Computed values

When a magnesium-for-indium substitution (6-fold site) in Pt₂In₃ (No. 164) (1 in every 18 substituted) is calculated with r2SCAN-L, the density of states within about 0.4 eV of the Fermi level is 0.245 states/eV per atom. We ran HSE06 hybrid DFT on a mercury-for-gallium substitution in CsCl-type CoGa (1 in every 16 substituted) and found that its density of states within about 0.4 eV of the Fermi level is 0.284 states/eV per atom. When Ca3PtZn8 (R-3m) is calculated with MS-B86bl, the density of states within about 0.4 eV of the Fermi level is 0.406 states/eV per atom. When Ag substituting for Pd in CaMg8Pd4 (C2/m) (1 in 8) is calculated with r2SCAN meta-GGA, the density of states within about 0.4 eV of the Fermi level is 0.412 states/eV per atom. We ran r2SCAN meta-GGA on a copper-for-gold substitution (6-fold site) in Au₇ZnIn₂Sb₂ (No. 69) (1 in every 14 substituted) and found that its density of states within about 0.4 eV of the Fermi level is 0.355 states/eV per atom. When a neutral Al vacancy in MgPt9Al2 (P4/mmm) (48-atom cell) is calculated with HSE12s, the density of states within about 0.4 eV of the Fermi level is 0.560 states/eV per atom. When neutral nickel on the platinum site (next to 12 Pt) in Pt₃Ni (No. 187) (36 atoms per supercell) is calculated with HSE06 hybrid DFT, the density of states within about 0.4 eV of the Fermi level is 0.478 states/eV per atom, the spin polarisation near the Fermi level is -14.20 %, the net spin moment of the cell is 19.28 μB and the largest spin moment on one atom is 1.364 μB. We ran HSE06 hybrid DFT on a magnesium-for-palladium substitution in PdNiGe (No. 129) (1 in every 8 substituted) and found that its density of states within about 0.4 eV of the Fermi level is 0.305 states/eV per atom. We ran HISS on a neutral N-on-C antisite (site 1 of 2) in Ti2CN (P-1) (24-atom cell) and found that its density of states within about 0.4 eV of the Fermi level is 0.259 states/eV per atom. We ran HSE06 hybrid DFT on Co₂Ni₂PdPt₅Cu₆ (No. 1) and found that its density of states within about 0.4 eV of the Fermi level is 0.347 states/eV per atom, its spin polarisation near the Fermi level is -12.00 % and its largest spin moment on one atom is 2.439 μB. We ran HSE06 hybrid DFT on W₂VSnS₈ (No. 8) and found that its density of states within about 0.4 eV of the Fermi level is 0.284 states/eV per atom. When La2ScZn3Ga4 (C222) is calculated with HISS, the density of states within about 0.4 eV of the Fermi level is 0.271 states/eV per atom. When a mercury-for-aluminum substitution (next to 3 Al and 8 Cu) in η2-AlCu (doped with 5% mercury) is calculated with BLYP, the density of states within about 0.4 eV of the Fermi level is 0.223 states/eV per atom. When SrMg₆Al₂ (No. 123) is calculated with optB88-vdW, the density of states within about 0.4 eV of the Fermi level is 0.454 states/eV per atom. We ran HSE06 hybrid DFT on a neutral Rh-on-Pt antisite in MoRh4Pt4 (I4/mmm) (27-atom cell) and found that its density of states within about 0.4 eV of the Fermi level is 0.710 states/eV per atom. We ran HSE06 hybrid DFT on a neutral Fe vacancy in BaFeSi3 (I4mm) (25-atom cell) and found that its density of states within about 0.4 eV of the Fermi level is 0.359 states/eV per atom. When In₆Al₇ (No. 166) is calculated with optB88-vdW, the density of states within about 0.4 eV of the Fermi level is 0.416 states/eV per atom. When a neutral Ca vacancy (4-fold site) in Ca5NbN4F2 (Amm2) (36-atom cell) is calculated with DFT (PBEsol), the density of states within about 0.4 eV of the Fermi level is 0.095 states/eV per atom. We ran r2SCAN meta-GGA on Sc₂SbS (No. 160) and found that its density of states within about 0.4 eV of the Fermi level is 0.551 states/eV per atom. When a silicon-for-carbon substitution (site 1 of 2) in Hf₈C₃N₄ (No. 12) (1 in every 6 substituted) is calculated with DFT (PBEsol), the density of states within about 0.4 eV of the Fermi level is 0.258 states/eV per atom. We ran rVV10 on an arsenic-for-tellurium substitution (site 2 of 4) in W₃VS₄Te₄ (No. 156) (1 in every 16 substituted) and found that its density of states within about 0.4 eV of the Fermi level is 0.276 states/eV per atom, its spin polarisation near the Fermi level is -6.85 %, its net spin moment of the cell is 3.542 μB and its largest spin moment on one atom is 0.786 μB. We ran HSE06 hybrid DFT on ScCu6O8 (Fm-3m) and found that its density of states within about 0.4 eV of the Fermi level is 0.317 states/eV per atom. When a fluorine-for-oxygen substitution (next to 2 Ru) in Ca₂Ru₂O₇ (No. 141) (1 in every 28 substituted) is calculated with r2SCAN meta-GGA, the density of states within about 0.4 eV of the Fermi level is 0.587 states/eV per atom. We ran DFT (PBEsol) on Sb substituting for Bi (6-fold site) in Li4Ba3Bi4 (C2/m) (1 in 12) and found that its density of states within about 0.4 eV of the Fermi level is 0.187 states/eV per atom.